Computed values

tetragonal Y₃Ag₂Zn (#123) by r²SCAN -> EFG Vzz (Ag) -0.60 ×10²¹ V/m², Ag-site field-gradient asymmetry parameter 0.00, EFG Vzz (Zn) 0.41 ×10²¹ V/m², Zn-site field-gradient asymmetry parameter 0.00, Zn quadrupolar coupling constant CQ (absolute value) 1.21 MHz, highest-frequency Zn NQR line 0.363 MHz
CuSbTe2 (Pnma) by r2SCAN+rVV10 -> EFG Vzz (Cu) -0.35 ×10²¹ V/m², Cu-site field-gradient asymmetry parameter 0.65, Cu quadrupolar coupling constant CQ (absolute value) 1.85 MHz, highest-frequency Cu NQR line 0.990 MHz, EFG Vzz (Sb) -16.2 ×10²¹ V/m², Sb-site field-gradient asymmetry parameter 0.15
orthorhombic LaNiZnGa₂ (#44) by r²SCAN -> EFG Vzz (La) 8.93 ×10²¹ V/m², La-site field-gradient asymmetry parameter 0.14, La quadrupolar coupling constant CQ (absolute value) 44.5 MHz, highest-frequency La NQR line 9.51 MHz, EFG Vzz (Ni) 0.69 ×10²¹ V/m², Ni-site field-gradient asymmetry parameter 0.90
monoclinic KPbPSe₄ (#11) by r2SCAN+rVV10 -> EFG Vzz (K) 0.92 ×10²¹ V/m², K-site field-gradient asymmetry parameter 0.92, K quadrupolar coupling constant CQ (absolute value) 1.34 MHz, highest-frequency K NQR line 0.760 MHz, EFG Vzz (Pb) 15.8 ×10²¹ V/m², Pb-site field-gradient asymmetry parameter 0.43